Calculated properties

| Crystal | Space group | Functional | Volume [Å³/atom] |
|---|---|---|---|
| SnBe$_{2}$SiP$_{4}$ | I$\bar{4}$, No. 82 | r2SCAN+rVV10 | 18 |
| ordered Sc$_{0.5}$Al$_{0.5}$N | Pna2$_{1}$, No. 33 | HSE06 | 12 |